Computed values

We ran DFT (PBEsol) on CuIn2GeO6 (P-6m2) and found that its D(E) averaged from about 0.2 eV below to about 0.2 eV above E_F is 0.122 states/eV per atom, its spin polarisation near the Fermi level is 12.63 % and its maximum local spin moment is 0.603 Bohr magnetons.

When CoAg2Cu (Ama2, orthorhombic) is calculated with DFT (PBEsol), the D(E) averaged from about 0.2 eV below to about 0.2 eV above E_F is 0.733 states/eV per atom, the spin polarisation near the Fermi level is -57.55 % and the maximum local spin moment is 1.541 Bohr magnetons.

When W2N (I41/amd, tetragonal) (keeping the Ti2N lattice) is calculated with DFT (PBE), the D(E) averaged from about 0.2 eV below to about 0.2 eV above E_F is 0.677 states/eV per atom.

When a sheet of Pd2SeTe is calculated with DFT (LDA), the D(E) averaged from about 0.2 eV below to about 0.2 eV above E_F is 1.014 states/eV per atom.

When Fe5Co4Pd (P4/mmm, tetragonal) ((001)-plane biaxial strain: -0.5%) is calculated with DFT (LDA), the D(E) averaged from about 0.2 eV below to about 0.2 eV above E_F is 0.813 states/eV per atom, the spin polarisation near the Fermi level is -64.13 % and the maximum local spin moment is 2.777 Bohr magnetons.

We ran WC on SiGa (I-4m2, tetragonal) and found that its D(E) averaged from about 0.2 eV below to about 0.2 eV above E_F is 0.428 states/eV per atom and its mean carrier speed at the Fermi energy is 11.70 10⁵ m/s.

When TaWNb2P4 (Amm2) is calculated with DFT (PBEsol), the D(E) averaged from about 0.2 eV below to about 0.2 eV above E_F is 0.318 states/eV per atom.

When Zr4PtZn (C2/m, monoclinic) ((001)-plane biaxial strain: +2%) is calculated with PW91, the D(E) averaged from about 0.2 eV below to about 0.2 eV above E_F is 0.766 states/eV per atom, the strain energy is 10.22 meV/atom and the average in-plane normal stress (+ tensile, − compressive) is 3.808 GPa.